Calculated properties

With r²SCAN, we obtain for Co at the coincidence-site interface formed by Ru(0001) and 3C-SiC(111) with Si termination (area per solute 0.76 nm², supercell with 4:3 surface cells, rotation angle 30°, in-plane strains in SiC of 1.4% and 1.4%) (remark: not checked against measurements; an idealized interface, with no sites tried inside the SiC) a free-surface segregation energy from a substitutional site in bulk Ru (negative if bound) (solute on the Ru fracture surface) of -0.44 eV.
With r²SCAN, we obtain for Al at the coincidence interface of Ru(0001) with Al-terminated α-Al2O3(0001) (area per solute 0.76 nm², supercell with 3:1 surface cells, rotation angle 30°, in-plane strains in Al₂O₃ of -1.6% and -1.6%) (remark: not checked against measurements; an idealized interface, with no sites tried inside the Al2O3; the cell's two interfaces act on each other across the thin layer) a free-surface segregation energy from a substitutional site in bulk Ru (negative if bound) (solute on the Ru fracture surface) of -1.08 eV.
Calculations on Cl at the (11-22)[1-100] symmetric tilt grain boundary in hcp Ru (one solute atom per 0.95 nm²) with r²SCAN (remark: not checked against measurements; the host has moments that may be an artifact) yield a free-surface segregation energy from a substitutional site in bulk Ru (negative if bound) (solute left where the cleavage finds it) of -5.79 eV.
Calculations on Mo at the coincidence interface of Ru(0001) with bcc Ta(110) (one solute atom per 0.76 nm², matched at 6:5 surface cells, rotated by 19.5°, Ta strained by 0.2% and -1.8%) with r²SCAN (remark: not checked against measurements; an idealized interface, with no sites tried inside the Ta; the conductor would break within itself first) yield a free-surface segregation energy from a substitutional site in bulk Ru (negative if bound) (solute on the Ta fracture surface) of 1.39 eV.
Calculations on Ta at the coincidence interface of Ru(0001) with Ti(0001) (one solute atom per 1.01 nm², matched at 16:13 surface cells, rotated by 13.9°, Ti strained by 2.2% and 2.2%) with r²SCAN (remark: not checked against measurements; an idealized interface, with no sites tried inside the Ti; the conductor would break within itself first) yield a free-surface segregation energy from a substitutional site in bulk Ru (negative if bound) (solute on the Ru fracture surface) of -0.56 eV.
Calculations on Co at the coincidence interface of Ru(0001) with N-terminated wurtzite AlN(000-1) (one solute atom per 0.76 nm², matched at 4:3 surface cells, rotated by 30°, AlN strained by 0.5% and 0.5%) with r²SCAN (remark: not checked against measurements; an idealized interface, with no sites tried inside the AlN) yield a free-surface segregation energy from a substitutional site in bulk Ru (negative if bound) (solute on the Ru fracture surface) of -0.45 eV.
Calculations on Ta at the Ru(0001)/TiN(111) coincidence interface with N-terminated TiN (area per solute 1.01 nm², supercell with 16:13 surface cells, rotation angle 13.9°, in-plane strains in TiN of 0.3% and 0.3%) with r²SCAN (remark: not checked against measurements; an idealized interface, with no sites tried inside the TiN) yield a free-surface segregation energy from a substitutional site in bulk Ru (negative if bound) (solute on the TiN fracture surface) of -1.45 eV.
Calculations on Si at the coincidence interface of Ru(0001) with β-Si3N4(0001) (one solute atom per 1.58 nm², matched at 25:3 surface cells, rotated by 30°, Si3N4 strained by 2.6% and 2.6%) with r²SCAN (remark: not checked against measurements; an idealized interface, with no sites tried inside the Si3N4; includes a transfer of charge that parted faces wouldn't have) yield a free-surface segregation energy from a substitutional site in bulk Ru (negative if bound) (solute on the Si3N4 fracture surface) of 0.53 eV.
With r²SCAN, we obtain for W at the coincidence interface of Ru(0001) with O-terminated α-quartz SiO2(0001) (one solute atom per 0.82 nm², matched at 13:4 surface cells, rotated by 13.9°, SiO2 strained by -0.9% and -0.9%) (remark: not checked against measurements; an idealized interface, with no sites tried inside the SiO2; the fracture surfaces are metastable; the bare oxygen-rich face may have a lower form) a free-surface segregation energy from a substitutional site in bulk Ru (negative if bound) (solute on the Ru fracture surface) of -0.37 eV.
Calculations on Co at the coincidence interface of Ru(0001) with Ta-terminated WC-type TaN(0001) (one solute atom per 1.01 nm², matched at 16:13 surface cells, rotated by 13.9°, TaN strained by 2.2% and 2.2%) with r²SCAN (remark: not checked against measurements; an idealized interface, with no sites tried inside the TaN; the host has moments that may be an artifact; the conductor would break within itself first) yield a free-surface segregation energy from a substitutional site in bulk Ru (negative if bound) (solute on the Ru fracture surface) of -0.41 eV.